Calculated properties

AuSbO2 [R-3m] was studied in revPBE, where its density of states within about 0.2 eV of the Fermi level equals 0.575 states/eV per atom and its mean Fermi velocity equals 3.529 10⁵ m/s.
Within DFT (r2SCAN), Pd3Ir2NiSi3 [Pm] is found to have a density of states within about 0.2 eV of the Fermi level of 0.466 states/eV per atom.
MnRuCo2Si2 [P-3m1] was studied in DFT-LDA, where its density of states within about 0.2 eV of the Fermi level equals 0.566 states/eV per atom, its spin polarisation near the Fermi level equals 48.33 % and its largest spin moment on one atom equals 2.896 μB.
hexagonal Ag2O [P-3m1] (+1.5% biaxial strain in the (0001) plane) was studied in PBEsol+SOC, where its density of states within about 0.2 eV of the Fermi level equals 0.596 states/eV per atom and its mean Fermi velocity equals 3.971 10⁵ m/s.
PdPtGeSi [Pm] was studied in RPBE, where its density of states within about 0.2 eV of the Fermi level equals 0.277 states/eV per atom.
Within LDA (VWN), VTaC2 [R-3m] is found to have a density of states within about 0.2 eV of the Fermi level of 0.422 states/eV per atom and a mean Fermi velocity of 4.786 10⁵ m/s.
Within PBE+D3(BJ), ordered Sn0.5Ge0.5Se2 [P2/m] (+3% biaxial strain in the (100) plane) is found to have a density of states within about 0.2 eV of the Fermi level of 0.235 states/eV per atom and a mean in-plane stress, positive in tension of 2.560 GPa.
Au3Mg [Pm-3m] was studied in DFT (PBE), where its density of states within about 0.2 eV of the Fermi level equals 0.325 states/eV per atom, its mean Fermi velocity equals 10.62 10⁵ m/s, its shear modulus (Hill average) equals 26.41 GPa, its Young's modulus (Hill average) equals 73.42 GPa, its elastic constant C11 equals 129.2 GPa and its elastic constant C12 equals 102.6 GPa.
TiInN2 [C2/m] was studied in LAK, where its density of states within about 0.2 eV of the Fermi level equals 0.391 states/eV per atom.
Within DFT (r2SCAN), CrAsO4 [I-4] (on the lattice of AlAsO4) is found to have a density of states within about 0.2 eV of the Fermi level of 0.751 states/eV per atom, a spin polarisation near the Fermi level of 100 % and a largest spin moment on one atom of 2.326 μB.
Within DFT (r2SCAN), Ta2In3 [P4/m] is found to have a density of states within about 0.2 eV of the Fermi level of 0.537 states/eV per atom.
WSiC2 [P3m1] (+2.4% biaxial strain in the (10-10) plane) was studied in DFT (r2SCAN), where its density of states within about 0.2 eV of the Fermi level equals 0.358 states/eV per atom.
Within r²SCAN+rVV10, 211 MAX phase Nb2AlC is found to have a density of states within about 0.2 eV of the Fermi level of 0.378 states/eV per atom.
Within LDA (VWN), ordered EuCd0.5Zn0.5 [P4/mmm] (at 3 GPa) (remark: doubtful) is found to have a density of states within about 0.2 eV of the Fermi level of 1.278 states/eV per atom and a spin polarisation near the Fermi level of 63.25 %.
Within DFT (PBEsol), VAl [P-6m2] (+1.5% biaxial strain in the (0001) plane) is found to have a density of states within about 0.2 eV of the Fermi level of 0.718 states/eV per atom, a mean Fermi velocity of 3.610 10⁵ m/s, an energy relative to the unstrained cell of 6.354 meV/atom and a mean in-plane stress, positive in tension of 4.803 GPa.
Within PBE+D3(BJ), WPCl [P-6m2] is found to have a density of states within about 0.2 eV of the Fermi level of 0.645 states/eV per atom.
PtCoNiSi6 [I4mm] was studied in DFT-LDA, where its density of states within about 0.2 eV of the Fermi level equals 0.169 states/eV per atom.
Within SCAN, Mo6RuNi [Pm-3] (-4.5% uniaxial strain along [001]) is found to have a density of states within about 0.2 eV of the Fermi level of 1.094 states/eV per atom.
La6ZnSiC2 [P4/mmm] was studied in DFT (PBEsol), where its density of states within about 0.2 eV of the Fermi level equals 0.992 states/eV per atom.
Hf2Zr2WC5 [R-3m] (-0.5% biaxial strain in the (0001) plane) was studied in DFT (PBE), where its density of states within about 0.2 eV of the Fermi level equals 0.218 states/eV per atom.
Within SCAN, Ti2TaWN4 [P3m1] (+1.5% biaxial strain in the (0001) plane) is found to have a density of states within about 0.2 eV of the Fermi level of 0.404 states/eV per atom.
Within DFT-LDA, Ti3Co3Ge2Si [P-6] (+2.4% uniaxial strain along [1-100]) is found to have a density of states within about 0.2 eV of the Fermi level of 0.835 states/eV per atom.
Within DFT (PBE), Cu2AlSb [Pmn21] (+3% uniaxial strain along [001]) is found to have a density of states within about 0.2 eV of the Fermi level of 0.335 states/eV per atom, an energy relative to the unstrained cell of 4.349 meV/atom and a uniaxial stress, positive in tension of 2.624 GPa.
Al2W3 [C2/m] (on the lattice of Ti2W3) was studied in AM05, where its density of states within about 0.2 eV of the Fermi level equals 0.400 states/eV per atom.
SrSiN2 [P-6m2] was studied in r²SCAN+rVV10, where its density of states within about 0.2 eV of the Fermi level equals 0.491 states/eV per atom and its mean Fermi velocity equals 5.024 10⁵ m/s.
B2 YZn (+1% biaxial strain in the (111) plane) was studied in DFT-LDA, where its density of states within about 0.2 eV of the Fermi level equals 1.178 states/eV per atom, its mean Fermi velocity equals 2.763 10⁵ m/s, its energy relative to the unstrained cell equals 1.769 meV/atom and its mean in-plane stress, positive in tension equals 1.405 GPa.
Within DFT (r2SCAN), RuNiCu3 [I4mm] (-2.4% biaxial strain in the (110) plane) is found to have a density of states within about 0.2 eV of the Fermi level of 0.950 states/eV per atom, an energy relative to the unstrained cell of 10.05 meV/atom and a mean in-plane stress, positive in tension of -5.763 GPa.
Within DFT (PBEsol), TiAl2 [Cmcm] is found to have a density of states within about 0.2 eV of the Fermi level of 0.719 states/eV per atom, a Drude plasma energy (mean over directions) of 3.605 eV and a resistivity times mean free path, ρλ (mean over directions) of 13.70 10⁻¹⁶ Ω m².
HfTe2 [P-3m1] was studied in vdW-DF-cx, where its density of states within about 0.2 eV of the Fermi level equals 0.261 states/eV per atom and its mean Fermi velocity equals 4.530 10⁵ m/s.
ordered Hf0.5Zr0.5 [P-6m2] (-1% biaxial strain in the (0001) plane) was studied in DFT (r2SCAN), where its density of states within about 0.2 eV of the Fermi level equals 0.757 states/eV per atom, its mean Fermi velocity equals 3.640 10⁵ m/s, its energy relative to the unstrained cell equals 2.993 meV/atom and its mean in-plane stress, positive in tension equals -2.018 GPa.
ordered PbGe0.25Sn0.75 [Cm] was studied in DFT (PBEsol), where its density of states within about 0.2 eV of the Fermi level equals 0.198 states/eV per atom.
Within DFT (PBE), LiCo3C [Pm-3m] (spins ferromagnetic) is found to have a density of states within about 0.2 eV of the Fermi level of 1.010 states/eV per atom, a spin polarisation near the Fermi level of -80.40 % and a largest spin moment on one atom of 0.735 μB.